compound	case	theory	remark	result
m-hafnium dioxide	H–F defect pair (H_i–F_i)	HSE	F_i–H_i can rearrange into a lower defect	magnetic moment (q = +1) 1 μB; magnetic moment (q = 0) 0 μB; magnetic moment (q = -2) 0 μB
sapphire (aluminium oxide)	Ti–Si defect pair (Ti_Al–Si_Al)	HSE	-	magnetic moment (q = +2) 0 μB; magnetic moment (q = +1) 1 μB; magnetic moment (q = 0) 2 μB; magnetic moment (q = -1) 1 μB; magnetic moment (q = -2) 2 μB; magnetic moment (q = -4) 2 μB
m-zirconium oxide	Ta–N defect pair (Ta_Zr–N_O)	HSE	N_O–Ta_Zr(+6) may not be converged	magnetic moment (q = +6) 0 μB